DFT results

Compound; Space group; Case; Method; Remark; Surface energy [J/m²]; experiment
Mo₂W(112̄0) surface; P3̄m1, #164; 9.0 Å thick film; EAM (force field); -; 2.3; -
ordered RuGe₀.₅Si₀.₅(100) surface; P2₁, #4; 14.4 Å thick film; r²SCAN; -; 1.9; -
ordered In₀.₅Ga₀.₅As₀.₅Sb₀.₅(112̄0) surface; P3m1, #156; 4.3 Å thick film; GGA-PBEsol; -; 0.3; -
In(001) surface; I4̄3d, #220; 5.6 Å thick film; PET-OMat-S (machine-learned potential); -; 0.4; In (I4/mmm): mean surface energy 0.6 J/m²
Au3Mg2; P-3m1; (0001) surface, 5.6 Å film; LDA; doubtful: it includes the strain energy of another functional's geometry; 1.0; -
orthorhombic ZnSiN2; Pna21; (100) surface, 7.9 Å film; GGA-PBEsol; -; 2.1; -
zinc-blende InP; F-43m; (110) surface, 22.8 Å film; GGA-PBEsol; -; 0.7; surface energy 0.86 J/m² (single crystal, (110) face, indentation bend fracture)
Sc3AlN4; C2/m; (010) surface, 6.2 Å film; r²SCAN; -; 2.6; -
Ca₂NH(101̄0) surface; P3̄m1, #164; 15.0 Å thick film; GGA-PBEsol; -; 0.9; -
NbTaHfC₃(010) surface; Imm2, #44; 6.7 Å thick film; r2SCAN+D3(BJ); -; 2.0; -
TaLi₂SbO₆(112̄0) surface; R3̄, #148; 7.8 Å thick film; GGA-PBE; -; 1.3; -
ScInGaN3; P3m1; (11-20) surface, 6.3 Å film; GGA-PBEsol; -; 1.9; -
SiC(101̄0) surface; P6₃/mmc, #194; 5.0 Å thick film; GGA-PBE; doubtful: it includes the strain energy of another functional's geometry; 2.6; SiC (phase not stated): mean surface energy 2.8 J/m² (ceramic)
ordered InAs₀.₄Sb₀.₆(100) surface; I4̄m2, #119; 9.2 Å thick film; LDA; doubtful: it includes the strain energy of another functional's geometry; 0.5; -
CdZnSb4; F222; (110) surface, 6.9 Å film; r2SCAN+SOC; doubtful: it includes the strain energy of another functional's geometry; 0.5; -
orthorhombic perovskite SnSrO₃(001) surface; Pnma, #62; 8.7 Å thick film; rigid-ion Morse (force field); -; 1.7; -
ordered Sc₀.₅Ga₀.₂₅Al₀.₂₅N(110) surface; P4/mmm, #123; 4.3 Å thick film; SCAN; doubtful: it includes the strain energy of another functional's geometry; 1.1; -
AlTi(100) surface; P4/nmm, #129; 8.4 Å thick film; EAM (force field); -; 1.3; -
ordered Hf₀.₅Ti₀.₅Si(110) surface; P2₁/m, #11; 9.0 Å thick film; PW91; doubtful: it includes the strain energy of another functional's geometry; 2.1; -
gamma-CuCl(110) surface; -; 5.6 Å thick film; LDA; doubtful: it includes the strain energy of another functional's geometry; 0.1; -
Sn₆Cu₂Au₃Co(101̄0) surface; P3̄m1, #164; 10.8 Å thick film; PET-OMat-S (machine-learned potential); -; 0.6; -
SnPbSeTe(112̄0) surface; R3m, #160; 4.4 Å thick film; GGA-PBEsol; -; 0.3; -
Al₄Li₅(101̄0) surface; P3̄m1, #164; 3.8 Å thick film; SevenNet-0 (machine-learned potential); -; 0.7; -
rocksalt NaI(110) surface; -; 9.0 Å thick film; PBE+D3(BJ); doubtful: it includes the strain energy of another functional's geometry; 0.3; -
TaYO₄(100) surface; P2₁, #4; 5.2 Å thick film; SevenNet-0 (machine-learned potential); -; 0.9; -
bcc Mo(001) surface; -; 4.7 Å thick film; LDA; doubtful: it includes the strain energy of another functional's geometry; 4.1; Mo (bcc, Im-3m): mean surface energy 2.2 J/m²
C40 NbGe₂(0001) surface; -; 9.1 Å thick film; PBE+rVV10L; doubtful: it includes the strain energy of another functional's geometry; 2.0; -
Ni₂LuB₂C(100) surface; I4/mmm, #139; 3.4 Å thick film; r²SCAN; doubtful: it includes the strain energy of another functional's geometry; 2.4; -
Zr2Rh; I4/mcm; (101) surface, 6.3 Å film; GGA-PBEsol; -; 2.0; -
CuCrSe2; R3m; (11-20) surface, 7.4 Å film; GGA-PBEsol; -; 0.6; -
MoWN(110) surface; I4₁md, #109; 7.5 Å thick film; GGA-PBEsol; -; 3.0; -
ordered GaP₀.₄As₀.₆(010) surface; Cm, #8; 7.9 Å thick film; GGA-PBEsol; -; 0.7; -